Calculated properties

With r²SCAN, we obtain for tetragonal CuAlGeSiAs$_{4}$(211) in I-4 a surface energy per unit area of 0.8 J/m2. With r²SCAN, we obtain for cubic Fe$_{3}$Pd in Fm-3m a formation energy of 0.0 eV atom⁻¹. With r2SCAN+rVV10, from the optical spectrum, we obtain for monoclinic Ho$_{3}$AsSeS in C2/m a plasma frequency ω$_{p}$ of the free electrons of 4.90 eV. With G0W0 from r2SCAN, we obtain for rhombohedral Sn$_{4}$As in R-3m (start: r²SCAN) an excited-electron lifetime at 2 eV from one-shot GW of 9.6 fs, an electron IMFP at 2 eV (G0W0) of 14.3 nm, a τ$_{h}$ at 2 eV (G₀W₀) of 7.5 fs, an inelastic mean free path (IMFP) of 2 eV holes from G₀W₀ of 6.9 nm and an electron IMFP at 5 eV (G0W0) of 2.8 nm. Calculations on the (201) surface of Sc3Se4 in C2/m with r²SCAN yield a surface energy per unit area of 0.5 J/m2. With r2SCAN+rVV10, we obtain for tetragonal Tl$_{2}$BaSnTe$_{4}$ in P-42$_{1}$c a ρ of 6.90 g cm⁻³, an E$_{compound}$ − E$_{competing}$ phases of -3 meV/atom and an atomisation energy per atom of 3.32 eV atom⁻¹. With r²SCAN, we obtain for Ba6Pb10Zr5O16Se4S6 in I4/mmm a magnetic moment of 0.0 μB per atom. Calculations on rhombohedral Fe$_{6}$Co in R-3m with r²SCAN yield a ρ of 8.10 g cm⁻³, an E$_{compound}$ − E$_{competing}$ phases of 8 meV/atom, an atomisation energy per atom of 4.74 eV atom⁻¹ and a DOS at the Fermi level of 0.60 per eV per atom.